HSE06 gives Pb substituting for Al in LaYAl<sub>2</sub> [P4/mmm] (1 out of 16) a density of states N(E) averaged over approximately E<sub>F</sub> ± 0.4 eV of 0.372 states/eV per atom.
optB88-vdW predicts that L10 VIr [P4/mmm] has a density of states N(E) averaged over approximately E<sub>F</sub> ± 0.4 eV of 1.094 states/eV per atom.
r²SCAN predicts that Mo substituting for Ta (3-fold site) in Ta3InB2 [P63/mmc] (1 in 18) has a density of states N(E) averaged over approximately E<sub>F</sub> ± 0.4 eV of 0.289 states/eV per atom.
r²SCAN gives Ca<sub>3</sub>La<sub>5</sub>Se<sub>8</sub> [R-3m] a density of states N(E) averaged over approximately E<sub>F</sub> ± 0.4 eV of 0.463 states/eV per atom.